Within DFT-PBEsol, Ba4Pt2CuAu [R3m, No. 160] (2/2 superlattice) is found to have an energy of formation of -0.49 eV/atom.
LiLuPdGe [F-43m, No. 216] was studied in hybrid DFT (HSE06), where its volume equals 16.5 Å³/atom.
Hf2TaNbSi2 [Pma2] (1 + 1 superlattice) was studied in TM, where its density of states within about 0.4 eV of the Fermi level equals 0.531 states/eV per atom.
cubic calcium metasilicate perovskite was studied in AFQMC, where its cohesive energy equals 6.088 eV/atom.
TaNbAu6Zn4 [P4/mmm, No. 123] (1/1 superlattice) was studied in DFT-PBEsol, where its volume equals 15.9 Å³/atom.
LiMgYAg [Pmm2, No. 25] (2/2 superlattice) was studied in hybrid DFT (HSE06) (remark: doubtful: it relaxed to a cell whose proportions differ from the given one's by over 8%), where its volume equals 22.0 Å³/atom.
Within hybrid DFT (HSE06), Sc2NiPd [P4/mmm, No. 123] (1/1 superlattice) (remark: doubtful: it includes the strain energy of another functional's geometry) is found to have an energy of formation of -0.78 eV/atom.
Within v2-sregTM, FePd2Cu [P4/mmm, No. 123] is found to have a density of states within about 0.4 eV of the Fermi level of 0.632 states/eV per atom, a spin polarisation near the Fermi level of -47.44 % and a largest spin moment on one atom of 3.035 μB.